First-principles data

gas-phase oxidative addition CoCp(CO) + CH3OH → CoH(CH3O)Cp(CO) / transition-state theory with Eckart tunneling on r2SCAN-D4//ωB97X-D3(BJ) (remark: the same calculation in ωB97M-V missed its lab check on rates; needs a change of spin, so may be far slower; may be far slower at low pressure) / log10(k∞/cm³ molecule⁻¹ s⁻¹) at 100 °C on the singlet surface: -20.6 / log10(k∞/cm³ molecule⁻¹ s⁻¹) at 200 °C on the singlet surface: -19.5 / log10(k∞/cm³ molecule⁻¹ s⁻¹) at 300 °C on the singlet surface: -18.8 / log10(k∞/cm³ molecule⁻¹ s⁻¹) at 400 °C on the singlet surface: -18.2
the gas-phase reaction Zr(N(CH3)2)4 + cyclo[OSiH2OSiH2] → Zr(OSiH2OSiH2N(CH3)2)(N(CH3)2)3, second reactant: a molecular model of a siloxane ring of two Si; surface modeled: silica / transition-state theory with Eckart tunneling on PW6B95-D3(BJ)//ωB97X-D3(BJ) (remark: not checked against measurements; in ωB97M-V at 300 °C it's limited by collisions, so only an upper bound; overstated, as the saddle lies below the reactants) / log₁₀ of the second-order rate constant (cm³ molecule⁻¹ s⁻¹) in the infinite-pressure limit at 100 °C: -9.6 / log₁₀ of the second-order rate constant (cm³ molecule⁻¹ s⁻¹) in the infinite-pressure limit at 200 °C: -9.5 / log₁₀ of the second-order rate constant (cm³ molecule⁻¹ s⁻¹) in the infinite-pressure limit at 300 °C: -9.5 / log₁₀ of the second-order rate constant (cm³ molecule⁻¹ s⁻¹) in the infinite-pressure limit at 400 °C: -9.4